{"formula": "Al1 Pd6 Ta1", "sg": "No. 123", "xc": "HSE", "E_f [eV per atom]": -0.75}
{"formula": "ordered Zn0.75Cd0.25O", "sg": "No. 221", "xc": "RPA@r2SCAN", "E_f [eV per atom]": -1.45}